First-principles data

(001)-oriented Ba2NiO4 surface (space group I4/mmm, No. 139), 19.3 Å film by LDA (remark: doubtful: it includes the strain energy of another functional's geometry) => surface energy 0.39 J/m²
Ti3Ga (space group Pm-3n, No. 223), Ge_Ga center, 1 in 8 by r²SCAN+D3(BJ) => density of states within about 0.4 eV of the Fermi level 1.238 states/eV per atom
(110)-oriented Rh4Cu surface (space group I4/m, No. 87), 12.6 Å film by OFR2 (remark: doubtful: it includes the strain energy of another functional's geometry) => surface energy 2.74 J/m²
Co2B (dicobalt boride) (space group I4/mcm, No. 140), Ta_Co center, 1 in 16 by PBEsol => density of states within about 0.4 eV of the Fermi level 0.972 states/eV per atom, spin polarisation near the Fermi level -39.42 %, net spin moment of the cell 10.99 μB, largest spin moment on one atom 1.359 μB
ScCoNiGe2 (space group I-4m2, No. 119) by PBEsol => density of states within about 0.4 eV of the Fermi level 0.701 states/eV per atom, spin polarisation near the Fermi level 5.49 %, largest spin moment on one atom 0.584 μB
Cu2CdSnSeTe3 (space group Cm, No. 8) by BLYP => calculated widest gap near the Fermi level 0.433 eV, calculated gap between filled and empty levels 0.000 eV
(110)-oriented Cu4As surface (space group I4/m, No. 87), 4.1 Å film by r²SCAN+D3(BJ) => density of states within about 0.2 eV of the Fermi level 0.539 states/eV per atom
two-layer pseudowollastonite (CaSiO3) (space group C2/c), V substituting for Si (site 1 of 2), 1 in 6 by PBEsol => net spin moment of the cell 1 μB, largest spin moment on one atom 0.731 μB
CaO3, film, in (010) orientation,, about 9 Å thick, with S for the outermost O by LDA => ionization energy 6.22 eV
TaFe4Zn (space group F-43m, No. 216) by HSE06 => density of states within about 0.4 eV of the Fermi level 0.535 states/eV per atom, spin polarisation near the Fermi level -27.81 %, largest spin moment on one atom 2.996 μB
TiAl3-type VPt3 by PBEsol => density of states within about 0.4 eV of the Fermi level 0.956 states/eV per atom, spin polarisation near the Fermi level 15.62 %, largest spin moment on one atom 0.469 μB; vs measured: VPt3 (phase not stated): ordered moment 1 μB (for V, 1.7 K, atomically ordered)
LaBiO2IBr (space group Imm2, No. 44) by GW (G₀W₀@r²SCAN) => calculated band gap 3.23 eV
NbSe2I2, neutral V_Nb center in a sheet, 30-atom cell by SCAN+rVV10 (remark: doubtful) => net spin moment of the cell 0.000 μB, largest spin moment on one atom 0.000 μB
La3Pd4 (space group R-3), Ba substituting for La, 1 in 12 by r2SCAN => lattice constant a 14.10 Å, lattice constant c 5.824 Å, mean distance from the doped site to its 10 nearest neighbours 3.324 Å, change in volume per atom 1.199 %
ordered Sn0.25Si1.25Ge0.5C (space group Pmm2, No. 25), neutral V_C center (site 1 of 4), 48-atom cell by HSE06 => density of states within about 0.4 eV of the Fermi level 0.064 states/eV per atom
KReCl4F2 (space group I4/mmm) by SevenNet-0 (machine-learned potential) => formation energy -1.49 eV per atom
Hf2MoSi2 (space group P4/mbm) by HSE06 => calculated band gap 0.00 eV
HfSeTe (space group P1) by HSE06+D3(BJ) => density of states within about 0.4 eV of the Fermi level 0.073 states/eV per atom
Hf4CoZn (space group P4/mmm) by r2SCAN => lattice constant a 3.187 Å, lattice constant c 11.02 Å, density 12.44 g/cm³, mean distance to the nearest neighbour 2.831 Å, mean distance from Co to its 8 nearest neighbours 2.769 Å
(010)-oriented MgLa3Pt2AuIn2 surface (space group Amm2, No. 38), 13.2 Å film by r2SCAN => work function 2.69 eV
ordered Rb0.5Na0.5MgP (space group P4mm, No. 99), Cs_Rb center, 1 in 8 by r²SCAN+D3(BJ)-ATM => substitution energy 0.12 eV
La3InSn3 (space group P-1, No. 2), neutral V_La center (7-fold site), 28-atom cell by r²SCAN+SOC => density of states within about 0.4 eV of the Fermi level 0.615 states/eV per atom
SrPb3Ti4O12 (space group Amm2), neutral O interstitial, 40-atom cell, from the pure elements by SevenNet-0+D3(BJ) (machine-learned potential) => formation energy 1.45 eV
Ru2Co2NiSi10, film, in (110) orientation,, about 9 Å thick (on the ordered crystal's own axes), with V for the outermost Co by HSE06 => magnetic moment 0.16 μB per atom